Computed values

According to r2SCAN+rVV10, Ge/Ti co-doped tetragonal ZrO₂ (P42/nmc) with 6.25% Ge and 6.25% Ti on the cation sites (0 GPa, Zr₂₈Ge₂Ti₂O₆₄ quasirandom supercell, single configuration) has a mean BEC of Ge of 3.97 e, a mean BEC of Zr of 5.44 e, a mean BEC of Ti of 5.32 e and a mean BEC of O of -2.67 e.